First-principles data

- lanthanum niobate [I4$_1$/a], Ga$_{\mathrm{Nb}}$ center, 1 in 8: HSE06 hybrid DFT (remark: doubtful: the run may have ended in a false, metastable or unconverged electronic or spin state) ΔE$_{sub}$ 9.12 eV
- Cd$_6$S$_4$SeTe [P1], In$_{\mathrm{Cd}}$ center (next to 2 S, 1 Se and 1 Te), 1 in 12: AM05 theoretical HOMO-LUMO gap 0.000 eV